Calculated properties

| Formula | Case | Functional | Remark | Harmonic ΔG_ads at 200 °C, 10 Pa [eV] | Harmonic ΔG_ads at 300 °C, 10 Pa [eV] | Harmonic ΔG_ads at 400 °C, 10 Pa [eV] |
|---|---|---|---|---|---|---|
| adsorbed Al(CH3CH(CH2)CH3)2[MeC(NMe)2] on the aluminum/iridium-terminated (110) surface of IrAl | Me-amd: N,N'-dimethylacetamidinate | optB88-vdW//rev-vdW-DF2 | the same calculation in rev-vdW-DF2 missed its lab check on binding energies | -0.66 | -0.30 | 0.06 |
| ZnCl2/Co(0001) | - | rev-vdW-DF2 | this method missed its lab check on binding energies; some starts fell apart, so it may be short-lived | -0.44 | -0.22 | 0.00 |
| SiFI3(ads) on CoSi(100) with Co/Si termination | - | RPBE//rev-vdW-DF2 | the same calculation in rev-vdW-DF2 missed its lab check on binding energies | 0.12 | 0.39 | 0.66 |
| AlClF2(ads) on RhAl(110) with Al/Rh termination | - | r2SCAN+rVV10//rev-vdW-DF2 | the same calculation in rev-vdW-DF2 missed its lab check on binding energies; some starts fell apart, so it may be short-lived | -0.99 | -0.73 | -0.47 |